Computed values

compound; symmetry; system; functional; remark; result
tetragonal Zr2MnCu(110) surface; P4/mmm, No. 123; 9.0 Å film; PET-OMat-S (machine-learned potential); -; surface formation energy 1.61 J m⁻²
orthorhombic Pd2Au5Ag; Pbam, No. 55; Cd substituting for Ag, 1 in 4; r2SCAN-L; doubtful: it includes the strain energy of another functional's geometry; substitution energy -0.71 eV
Mg2YNi; -; film, in (001) orientation,, about 12 Å thick (on the ordered crystal's own axes), with Zn for the outermost Mg; r²SCAN; -; E_vac − EF 4.07 eV
tetragonal Ru2CoCuAl2; P4/mmm, No. 123; -; SG4; -; D(E) averaged from about 0.2 eV below to about 0.2 eV above EF 1.087 states/eV per atom
monoclinic In2SSe2; C2/m, No. 12; atomically thin sheet, 1 layer; rVV10; -; directional harmonic mean hole mass ⟨1/mh*⟩⁻¹ 0.352 m0
monoclinic Ag2Cr2O7; C2/m, No. 12; Pb substituting for Ag, 1 in 6; HSE; -; "calculated maximum gap around the Fermi energy 0.980 eV; calculated HOMO-LUMO energy gap ΔEHL 0.000 eV; net spin magnetisation per cell 1 μ_B; largest single-site spin moment (m_max) 0.475 μ_B"
perovskite YGaO3(001) surface; Pnma, No. 62; 7.9 Å film; GGA-PBEsol; -; CBM depth below vacuum 3.38 eV
monoclinic Ta5C2N3; Cm, No. 8; -; HSE; -; D(E) averaged from about 0.4 eV below to about 0.4 eV above EF 0.387 states/eV per atom
rhombohedral RbScIn2Cl6; R3, No. 146; neutral Sc antisite on the In site (site 2 of 2), 40-atom cell; DFT-LDA; -; "net spin magnetisation per cell 2 μ_B; largest single-site spin moment (m_max) 0.738 μ_B"
monoclinic AuCoS2; P2/c, No. 13; -; GGA-PBEsol; -; incompressibility 128 GPa
monoclinic CdZnGeO4; Cm, No. 8; -; MACE-MPA-0 (machine-learned potential); -; heat of formation -1.51 eV per atom
trigonal Co3AuSn2(10-10) surface; P-3m1, No. 164; 11.2 Å film; r²SCAN; -; "D(E) averaged from about 0.2 eV below to about 0.2 eV above EF 0.573 states/eV per atom; spin polarisation near the Fermi level -32.17 %; largest single-site spin moment (m_max) 1.971 μ_B"
tetragonal VCr7(100) surface; I4/mmm, No. 139; 8.0 Å film; PET-OMat-S (machine-learned potential); -; surface formation energy 3.16 J m⁻²
RaMgSbH; P3m1; -; HSE; -; "unit-cell edge length a 4.805 angstrom; unit-cell edge length c 5.415 angstrom; mass density 5.723 g/cc; mean NN distance 2.363 angstrom; average distance between Sb and its 3 nearest neighbours 2.824 angstrom"
antiperovskite Sr3GeO; Pnma, No. 62; Se substituting for Ge, 1 in 8; HSE; doubtful: the moment doesn't fit the electron count, so bands are partly filled on this k-mesh; "calculated maximum gap around the Fermi energy 0.336 eV; calculated HOMO-LUMO energy gap ΔEHL 0.000 eV; net spin magnetisation per cell 1.25 μ_B; largest single-site spin moment (m_max) 0.047 μ_B"
Hf2NbGe2; P4/mbm; -; GGA-PBEsol; -; volume per atom 17.6 Å3/atom
hexagonal VCu2(11-20) surface; P6/mmm, No. 191; 8.3 Å film; HSE; doubtful: it includes the strain energy of another functional's geometry; surface formation energy 2.29 J m⁻²
monoclinic Ba2Ir2BGe2(010) surface; C2/m, No. 12; 6.4 Å film; HSE; -; calculated band gap 0.00 eV
SrCo2O3; Cmmm; -; HISS; doubtful; calculated band gap 3.12 eV
chalcopyrite CuAlSe2; I-42d, No. 122; Pd substituting for Al, 1 in 10; r²SCAN; -; "unit-cell edge length a 5.590 angstrom; unit-cell edge length c 11.09 angstrom; average distance from the dopant site to its 4 nearest neighbors 2.481 angstrom; volumetric strain based on volume per atom 0.237 %"
Ni6BSi2; P31m; neutral B-on-Si antisite, 27-atom cell, from the pure elements; SevenNet-l3i5 (machine-learned potential); -; ΔEf 1.26 eV
BaIrSbO6; P312; (11-20) surface, 5.3 Å film; r2SCAN+D3(BJ); doubtful: it includes the strain energy of another functional's geometry; surface formation energy 1.04 J m⁻²
tetragonal Ba4ZnIn2; I4/mmm, No. 139; Pb substituting for In, 1 in 8; optB88-vdW; -; D(E) averaged from about 0.4 eV below to about 0.4 eV above EF 0.901 states/eV per atom
CoSn2; I4/mcm; Na substituting for Co, 1 in 8; HSE; -; substitution energy 1.01 eV